DFT results

interstitial Rh atom in Si-rich hydrogenated amorphous silicon nitride (a-SiN:H) containing 13 at.% H, charge state +1, E_F at midgap, averaged over the lowest-energy site of each cell; r²SCAN (remark: not checked against measurements; the glass is a bond-switching model; the glass settled further in some cells); solution energy (against bulk Rh): 1.03 eV; solution energy (against a free Rh atom): -4.38 eV
molybdenum monophosphide (MoP) (space group P-6m2, hexagonal), substitutional osmium on the phosphorus site; PBEsol on r2SCAN geometries (remark: not checked against measurements); solution energy (against bulk Os and bulk P): 5.28 eV
TiSi2 (space group Cmcm), He trapped at a vacancy of Ti, He next to 10 Si, including the vacancy's formation, He taken from He gas, removed Ti referred to the pure element; r²SCAN (remark: not checked against measurements); solution energy (without zero-point energy): 4.08 eV; solution energy (with zero-point energy): 4.17 eV
NbAl3 (space group I4/mmm), Cd on Al's site, the lowest of the inequivalent sites; PBEsol on r2SCAN geometries (remark: not checked against measurements); solution energy (against bulk Cd and bulk Al): 1.04 eV
molybdenum monocarbide (MoC) (space group P-6m2, hexagonal), substitutional silver on the molybdenum site, Δμ_i ≤ 0 and vacancy E_f ≥ 0 as the only bounds on the rich limits, no limits from other compounds; optB86b-vdW on r2SCAN geometries (remark: not checked against measurements); solution energy (Mo-rich, Ag from bulk Ag): 5.08 eV; solution energy (C-rich, Ag from bulk Ag): 4.63 eV
Pd2Si (space group P-62m), interstitial Be; PBEsol on r2SCAN geometries (remark: not checked against measurements); solution energy (against bulk Be): -0.09 eV
Ti2CN (space group I41/amd, tetragonal), chlorine at an interstitial site, minimum-energy configuration, Cl uptake from Cl2 gas; r2SCAN+rVV10 on rescaled r2SCAN geometries (remark: not checked against measurements; the lowest interstitial has a host atom off its site, which may take a high barrier to reach; in the undisturbed crystal it would dissolve less, bind to vacancies much more strongly and perhaps move faster; the small cell strains the interstitial, raising its energy); solution energy (without zero-point energy): 6.53 eV; solution energy (with zero-point energy from r2SCAN): 6.58 eV
an extra Be atom in amorphous Ta50Si20N30, relaxed from the largest voids, mean over sites; RPBE on r2SCAN geometries (remark: not checked against measurements; a learned potential made the glass); solution energy (against bulk Be): 0.21 eV
NbC (space group Fm-3m), K on Nb's site, rich limits set by the pure elements or spontaneous vacancies, ignoring other compounds; r²SCAN (remark: not checked against measurements; may not be converged with the cell's size); solution energy (Nb-rich, K from bulk K): 5.70 eV; solution energy (C-rich, K from bulk K): 5.63 eV
TaTiN2 (space group I41/amd, tetragonal), substitutional bismuth on the tantalum site, alloy with an ordered atomic arrangement; r²SCAN (remark: not checked against measurements); solution energy (against bulk Bi and bulk Ta): 7.14 eV
niobium disilicide (NbSi2) (space group P6222, hexagonal), copper at an interstitial site; PBEsol on r2SCAN geometries (remark: not checked against measurements); solution energy (against bulk Cu): 2.19 eV
titanium monosilicide (TiSi) (space group Pnma, orthorhombic), V_Si–S complex, S coordinated by 7 Ti and 2 Si, vacancy formation energy included, S referenced to S2 gas and removed Si to elemental Si; r²SCAN (remark: not checked against measurements); solution energy (without zero-point energy): -0.28 eV; solution energy (with zero-point energy): -0.26 eV
interstitially incorporated Be in amorphous TaC, seeded in the largest open-volume sites and relaxed, site-averaged; RPBE on r2SCAN geometries (remark: not checked against measurements; a learned potential made the glass; the glass settled further at some sites); solution energy (against bulk Be): -0.49 eV
rhodium aluminide (RhAl) (space group Pm-3m, cubic), substitutional lithium on the rhodium site; PBEsol on r2SCAN geometries (remark: not checked against measurements); solution energy (against bulk Li and bulk Rh): 1.63 eV
a-Zr2Al2O7, one N2 molecule, most stable site in a single supercell, center 1.53 Å from the nearest unperturbed host atom, shortest guest–host distance d(N–O) = 2.24 Å; PBE0-D3(BJ) on r2SCAN+rVV10 geometries (remark: not checked against measurements; a learned potential made the glass; bonds of the glass change; for the intact gas, which may also react with the glass); solution energy (from the free gas, negative if bound): 1.65 eV
tungsten hemicarbide (W2C) (space group P-31m, trigonal), substitutional vanadium on the tungsten site, Δμ_i ≤ 0 and vacancy E_f ≥ 0 as the only bounds on the rich limits, no limits from other compounds; RPBE on r2SCAN geometries (remark: not checked against measurements); solution energy (W-rich, V from bulk V): -1.06 eV; solution energy (C-rich, V from bulk V): -1.11 eV
AlIr (space group Pm-3m, cubic), substitutional chromium on the aluminum site; RPBE on r2SCAN geometries (remark: not checked against measurements); solution energy (against bulk Cr and bulk Al): 1.61 eV
silicon-rich amorphous SiN:H network in which H makes up 13% of the atoms (Si52N56H16 cell), one H2 molecule, energetically preferred site in one glass model, centered 2.48 Å from the nearest atom of the unperturbed network, closest approach H–H at 2.20 Å; rev-vdW-DF2 on r2SCAN+rVV10 geometries (remark: not checked against measurements; the glass is a bond-switching model); solution energy (from the free gas, negative if bound): -0.15 eV
interstitially incorporated Ta in amorphous InGaZnO4, charge state +5, E_F at midgap, averaged over the lowest-energy site of each cell; PBEsol on r2SCAN geometries (remark: not checked against measurements; a learned potential made the glass); solution energy (against bulk Ta): -8.68 eV; solution energy (against a free Ta atom): -17.61 eV
tungsten silicide (WSi2) (space group I4/mmm, tetragonal), V_Si–P complex, P coordinated by 5 W and 9 Si, vacancy formation energy included, P referenced to P2 gas and removed Si to elemental Si; r2SCAN+rVV10 on rescaled r2SCAN geometries (remark: not checked against measurements; vacancy energies converge slowly with the cell's size in this crystal); solution energy (without zero-point energy): -0.68 eV; solution energy (with zero-point energy from r2SCAN): -0.65 eV
platinum dialuminide (PtAl2) (space group Fm-3m, cubic), substitutional bismuth on the aluminum site, Δμ_i ≤ 0 and vacancy E_f ≥ 0 as the only bounds on the rich limits, no limits from other compounds; PBEsol on r2SCAN geometries (remark: not checked against measurements); solution energy (Pt-rich, Bi from bulk Bi): 0.46 eV; solution energy (Al-rich, Bi from bulk Bi): 1.75 eV
interstitially incorporated Ge in amorphous Ta75Si25, seeded in the largest open-volume sites and relaxed, site-averaged; PBEsol on r2SCAN geometries (remark: not checked against measurements; a learned potential made the glass); solution energy (against bulk Ge): 0.58 eV
vanadium(III) nitride (VN) (space group P-6m2, hexagonal), osmium at an interstitial site; optB86b-vdW on r2SCAN geometries (remark: not checked against measurements; it pushes an atom of V off its site); solution energy (against bulk Os): 12.81 eV
a-MgAl2O4, one N2 molecule, most stable site in a single supercell, center 1.59 Å from the nearest unperturbed host atom, shortest guest–host distance d(N–Mg) = 2.27 Å; r2SCAN+rVV10 (remark: not checked against measurements; a learned potential made the glass; bonds of the glass change); solution energy (from the free gas, negative if bound): 0.91 eV; zero-point correction to the solution energy: 0.07 eV